Compound & Symmetry & System & Method & Remark & Calculated band gap [eV] \\
\hline
SrRh2P2 & P3221 & - & DFT-PBEsol & doubtful: the gap is so narrow that the bands may be crossed or inverted & 0.14 \\
Hg$_4$ZnMgSe$_4$Te$_2$ & Cm & under 4 GPa & DFT (LDA) & - & 0.00 \\
CuCd2GaSe4 & I-42m & on the lattice of CuHg2GaSe4 & GW (G0W0 from r²SCAN) & - & 0.74 \\
MoTa$_2$N$_3$ & R32 & uniaxial [0001] strain of +2%, laterally clamped & DFT-PBEsol & - & 0.00 \\